Computed values

Compound, Space group, System, Functional, Remark, Result
trigonal CdZn₂S₃, P3m1, (0001) in-plane biaxial strain of +1.2%, PET-MAD-S 1.6 (machine-learned potential), -, atomic volume 21.7 Å³ per atom
orthorhombic CuInPI, I2₁2₁2₁, -, GGA-PBE, -, maximum first-shell I–neighbour separation r_max 3.048 Å
trigonal Si₄C₃Ge, P3m1, -, rev-vdW-DF2, -, a-axis lattice constant 3.047 Å; length of lattice vector c 13.29 Å; volumetric mass density 3.434 g/cc; average distance from each atom to its closest neighbor 1.957 Å
trigonal SnCl₃, P3̄1m, -, LDA, -, density of states at the Fermi energy 0.861 states/eV per atom
trigonal SnSi₃C₄, P3m1, (0001) in-plane biaxial strain of +1.5%, GFN1-xTB (tight binding), -, atomic volume 12.0 Å³ per atom
orthorhombic TiV₂WN₄, Pmm2, (001) in-plane biaxial strain of -0.8%, GGA-PBE, -, maximum first-shell W–neighbour separation r_max 2.114 Å; strain perpendicular to the (001) plane 0.409 %
CrBO3, R-3c, spins alternating (0001) planes, PBE+U, doubtful: it includes the strain energy of another functional's geometry, ΔE vs. ferromagnetic start 16.29 meV per Cr atom
Nb3MoO8, Cmmm, -3% biaxial strain in the (100) plane, GGA-PBEsol, doubtful: it relaxed to a cell whose proportions differ from the given one's by over 8%, total magnetic moment per atom 0.07 μB/atom